Simulation summary

Crystal; Space group; System; Theory; Result
tetragonal Zn₄CdSe₅; I4/mmm, #139; -; LDA; electronic density of states near the Fermi level (within about 0.2 eV) 0.323 states/eV per atom
tetragonal AlMn₃Ta₂; P4/mmm, #123; (110)-plane biaxial strain: -3.6%, cell clamped out of plane; LDA+SOC; "electronic density of states near the Fermi level (within about 0.2 eV) 1.068 states/eV per atom; highest spin moment of any atom 0.527 Bohr magnetons; maximum absolute site-resolved orbital moment m_orb 0.028 Bohr magnetons"